Calculated properties

Formula; Case; Method; Remark; ⁶⁷Zn quadrupolar coupling constant C_Q [MHz]
amorphous InGaZnO4; "Zn atom (bonded to 4 O; to 5 O without the defect; 2.48 Å from the defect) at an O vacancy (charge 0; the missing O was bonded to 3 In and 1 Zn; nearest metals In at 1.5 Å, In at 2.0 Å, In at 2.4 Å, Zn at 2.5 Å and Zn at 3.1 Å)"; LAK on r2SCAN geometries; "such values missed their lab check; a learned potential made the glass"; 23.3